crystal  case  functional  remark  Ag–O nearest-neighbour bond length for charge +1 [angstrom]  Ag off-site displacement, q = +1 [angstrom]  Ag–O nearest-neighbour bond length for charge 0 [angstrom]  Ag off-site displacement, q = 0 [angstrom]  Ag–O nearest-neighbour bond length for charge -1 [angstrom]  Ag off-site displacement, q = -1 [angstrom]
zircon-type hafnium(IV) silicate  substitutional Ag on the Hf site  DFT-r2SCAN  this charge state isn't settled  2.03  0.31  2.04  0.29  2.13  0.28